With r2SCAN+rVV10, we obtain for Ta2CSeS (space group P321) a formation energy from the elements of -1.00 eV per atom.
With LDA, we obtain for Ni3In2Sb (space group P3m1) a mean atomic volume of 16.3 Å³/atom.